[PBEsol ΔSCF on HSE06 geometries] Al2SiO5-on-GaN heterostructure with (0001) substrate orientation, Al atom (bonded to 4 O at 1.68 to 1.81 Å; 4.1 Å into the amorphous Al2SiO5 from the interface at the N face (000-1) of GaN) in a stack (remark: atoms' shifts narrowly missed their lab check; one small model of the interface; the frozen core made Al's shifts 12% off in test molecules): ΔE_B(Al 2p) referenced to the average line position inside the a-Al2SiO5 layer = -0.40 eV, initial-state contribution to the Al 2p core-level shift relative to the mean line inside the amorphous Al2SiO5 = -0.43 eV, total minus initial-state Al 2p core-level shift (both relative to the mean line inside the amorphous Al2SiO5) = 0.03 eV
[PBEsol ΔSCF on HSE06 geometries] Al2O3-on-GaN heterostructure with (0001) substrate orientation, Al atom (bonded to 4 O at 1.70 to 1.78 Å; 4.8 Å into the amorphous Al2O3 from the interface at the N face (000-1) of GaN) in a stack (remark: atoms' shifts narrowly missed their lab check; one small model of the interface; the glass has partly ordered; the frozen core made Al's shifts 12% off in test molecules): ΔE_B(Al 2p) referenced to the average line position inside the a-Al2O3 layer = -0.53 eV, initial-state contribution to the Al 2p core-level shift relative to the mean line inside the amorphous Al2O3 = -0.64 eV, total minus initial-state Al 2p core-level shift (both relative to the mean line inside the amorphous Al2O3) = 0.11 eV
[HSE06 ΔSCF] amorphous SiO2 capped with amorphous Al2O3, Al atom (bonded to 4 O at 1.71 to 1.86 Å; 2.3 Å from the defect's centre; 2.8 Å into the amorphous Al2O3 from the interface) at interstitial H (charge +1; 4.0 Å into the amorphous Al2O3 from the interface) in a stack (remark: atoms' shifts narrowly missed their lab check; one small model of the interface; the frozen core made Al's shifts 12% off in test molecules): E_B(Al 2p, with defect) − E_B(Al 2p, same atom without defect) = 1.48 eV
[r²SCAN ΔSCF on HSE06 geometries] Al2O3 on Al0.25Ga0.75N(0001), Al atom (bonded to 3 O at 1.75 to 1.85 Å and 1 N at 1.88 Å; 3.6 Å from the defect's centre; 0.8 Å into the amorphous Al2O3 from the interface at the N face (000-1) of Al0.25Ga0.75N) at an O vacancy (charge 0; 2.9 Å into the amorphous Al2O3 from the interface at the N face (000-1) of Al0.25Ga0.75N) in a stack (remark: atoms' shifts narrowly missed their lab check; one small model of the interface; the glass has partly ordered; the frozen core made Al's shifts 12% off in test molecules; includes this model's interface dipole): shift in the aluminum 2p core-electron binding energy from its mean inside the pristine Al0.25Ga0.75N = 1.04 eV
[PBEsol ΔSCF on r²SCAN geometries] α-Al2O3 (space group No. 167), Rh_Al, charge 0, atom: Al with 6 O at 1.85 to 2.01 Å, 2.6 Å from the defect (remark: such values missed their lab check, which had only other elements): Al 2p core-level binding energy shift from the defect-free crystal = 0.16 eV
[r²SCAN ΔSCF on HSE06+D3(BJ) geometries] amorphous Al2O3 on SnO(001), Al atom (bonded to 5 O at 1.80 to 1.94 Å; 5.2 Å into the amorphous Al2O3 from the interface) in a stack (remark: atoms' shifts narrowly missed their lab check; one small model of the interface; the frozen core made Al's shifts 12% off in test molecules): ΔE_B(Al 2p) referenced to the average line position inside the a-Al2O3 layer = 0.33 eV
[r²SCAN ΔSCF] amorphous Al2O3 between TaN(001) electrodes with 4.8 more O per nm², added Al atom (bonded to 1 O at 1.76 Å and 3 N at 1.83 to 2.00 Å; 0.3 Å outside the electrode's outer plane) at Al on Ta's site (0.3 Å outside the electrode's outer plane) in a stack (remark: atoms' shifts narrowly missed their lab check; one small model of the interface; the stack has a lower, rebuilt form; the shift's zero is unsure by a few tenths of an eV; the frozen core made Al's shifts 12% off in test molecules): Al 2p BE shift (reference: mean peak position in defect-free amorphous Al2O3, 3–5.5 Å from the metal) = -1.03 eV
[r²SCAN ΔSCF] 2H-AlN, V_N–H_i center, charge -2, atom: Al with 1 H at 1.63 Å and 3 N at 1.97 to 2.02 Å, 1.6 Å from the defect (remark: such values missed their lab check, which had only other elements): Al 2p core-level binding energy shift from the defect-free crystal = -1.47 eV, initial-state term of ΔE_B(Al 2p) (defective minus perfect crystal) = -0.93 eV, ΔE_B(Al 2p) due to final-state effects (vs. the pristine host) = -0.54 eV
[r²SCAN ΔSCF] amorphous Al2O3 sandwiched between W(110) electrodes with 6.2 additional O atoms/nm², Al atom (bonded to 3 O at 1.79 to 1.93 Å and 2 W at 2.62 to 2.73 Å; 2.1 Å into the amorphous Al2O3 from the electrode's outer plane) in a stack (remark: atoms' shifts narrowly missed their lab check; one small model of the interface; the stack has a lower, rebuilt form; the shift's zero is unsure by a few tenths of an eV; the frozen core made Al's shifts 12% off in test molecules): E_B − ⟨E_B⟩ for Al 2p (average taken in amorphous Al2O3, 3–5.5 Å from the metal) = -1.62 eV
[HSE06 ΔSCF on r²SCAN geometries] beta-Si3N4 (space group P63/m), Al on Si's site next to a vacancy of N, charge +2, on the N site with 3 Si at 1.73 Å, atom: Al with 3 N at 1.76 Å, part of the defect (remark: such values missed their lab check, which had only other elements): Al 2p core-level shift with respect to Al_Si in the -1 charge state = 2.43 eV
[PBEsol ΔSCF on HSE06 geometries] amorphous InGaZnO4 capped with amorphous Al2O3, Al atom (bonded to 5 O at 1.75 to 2.18 Å; 0.1 Å into the amorphous InGaZnO4 from the interface) in a stack (remark: atoms' shifts narrowly missed their lab check; one small model of the interface; the frozen core made Al's shifts 12% off in test molecules; the band offset between the layers probably has the wrong sign): ΔE_B(Al 2p) referenced to the average line position inside the a-Al2O3 layer = -0.94 eV, initial-state contribution to the Al 2p core-level shift relative to the mean line inside the amorphous Al2O3 = -0.77 eV, total minus initial-state Al 2p core-level shift (both relative to the mean line inside the amorphous Al2O3) = -0.17 eV
[PBEsol ΔSCF on r²SCAN geometries] monoclinic HfO2 (space group P21/c), Al on Hf's site next to Al on Hf's site, charge -2, atom: Al with 6 O at 1.87 to 2.21 Å, part of the defect (remark: such values missed their lab check, which had only other elements): Al 2p core-level shift with respect to Al_Hf in the -1 charge state = -0.42 eV
[r²SCAN ΔSCF] α-quartz SiO2, Al_Si–F_O center, charge 0, atom: Al with 3 O at 1.68 to 1.70 Å and 1 F at 1.89 Å, part of the defect (remark: such values missed their lab check, which had only other elements): Al 2p core-level shift with respect to Al_Si in the -1 charge state = 2.15 eV, initial-state Al 2p binding-energy shift with respect to the Al_Si defect with charge -1 = 2.05 eV, final-state component of the Al 2p CLS (vs. Al_Si with q = -1) = 0.10 eV
[HSE06 ΔSCF] amorphous InGa3Zn2O8 capped with amorphous Al2O3, Al atom (bonded to 5 O at 1.75 to 2.07 Å; 2.2 Å from the defect's centre; 2.9 Å into the amorphous Al2O3 from the interface) at an O vacancy (charge +2; 5.2 Å into the amorphous Al2O3 from the interface) in a stack (remark: atoms' shifts narrowly missed their lab check; one small model of the interface; the frozen core made Al's shifts 12% off in test molecules): ΔBE(Al 2p) vs. the interior mean of defect-free amorphous Al2O3 = 1.29 eV
[HSE06 ΔSCF on r²SCAN geometries] beta-Ga2O3 (space group C2/m), Al on Ga's site next to interstitial Ga, charge +3, on the Ga site with 4 O at 1.84 to 1.87 Å, atom: Al with 6 O at 1.79 to 2.14 Å and 1 Ga at 2.49 Å, part of the defect (remark: such values missed their lab check, which had only other elements): Al 2p core-level shift with respect to Al_Ga in the 0 charge state = 1.12 eV
[HSE06 ΔSCF on r²SCAN geometries] InGaZnO4 (space group No. 10), Al_Ga–Sn_Ga center, Ga and Zn ordered in rows, charge +1, atom: Al with 5 O at 1.80 to 2.09 Å, part of the defect (remark: such values missed their lab check, which had only other elements): Al 2p core-level shift with respect to Al_Ga in the 0 charge state = 0.37 eV